Computed values

orthorhombic NbW2O8 (Amm2, #38)
functional: PBE
volume: 12 Å³ per atom

orthorhombic Si4C3Ge (Amm2, #38)
functional: PBEsol
density of states within about 0.4 eV of the Fermi level: 0.118 states/eV per atom

tetragonal KLiSnN2 (P-4m2, #115), In-for-Sn substitution (In_{Sn}), dopant: In, 16.7%
functional: r²SCAN
remark: doubtful: two programs disagree under PBEsol
net spin moment of the cell: 1 μB

GaSb, (110) film, about 11 Å thick, with Bi for the outermost Sb
functional: PBE
mean distance to the nearest neighbour: 2.687 Å
height between the outermost atoms: 9.550 Å
distance from a replaced site to the nearest atom of the rest of the film: 2.727 Å

4H-SiC (P63mc), N substituting for C (site 2 of 2), 1 in 16
functional: HSE06
computed widest gap near the Fermi level: 2.217 eV
computed gap between filled and empty levels: 0.000 eV
experimental value: undoped SiC (4H, P63mc): band gap 3.26 eV (indirect)

orthorhombic BaPbZr2O6 (Amm2, #38), neutral missing O atom (V_{O}) (site 3 of 4), 30-atom supercell, elemental reference states
functional: MACE-MPA-0 (machine-learned potential)
defect formation energy: 5.1 eV

monoclinic Li2Zn (Cm, #8), neutral missing Li atom (V_{Li}) (site 1 of 2), 27 atoms per supercell
functional: PBE
density of states within about 0.4 eV of the Fermi level: 0.389 states/eV per atom

monoclinic CdHg2Zn3Se6 (Cm, #8), (010) surface, 19.0 Å slab
functional: PBE
surface energy: 0.2 J/m²

rhombohedral Hf2Zr2NbN5 (R3m, #160), Ti-for-Zr substitution (Ti_{Zr}) (site 2 of 2), dopant: Ti, 16.7%
functional: PBEsol
density of states within about 0.4 eV of the Fermi level: 0.354 states/eV per atom

orthorhombic HfWO4 (Pmmm, #47)
functional: MACE-MPA-0 (machine-learned potential)
volume: 13 Å³ per atom

tetragonal TiHfCN (P4/mmm, #123), (110) surface, 4.4 Å slab
functional: PET-MAD-S 1.6 (machine-learned potential)
surface energy: 1.8 J/m²

hexagonal HfZr4 (P-6m2, #187), neutral Zr antisite on the Hf site (Zr_{Hf}), Hf-rich limit, 40-atom supercell
functional: LAK
remark: doubtful: it includes the strain energy of another functional's geometry
defect formation energy: 0.0 eV